First-principles data

According to rev-vdW-DF2, Hf(OiPr)4 adsorbed on TiN(111), with a full layer of O in the places of the next N (coverage 0.68 per nm², intact) (remark: an idealized termination; at best metastable, as a reacted form is lower in r2SCAN+rVV10; a bond of the surface opens) has a d_min(O_ads-Ti_surf) of 1.94 Å.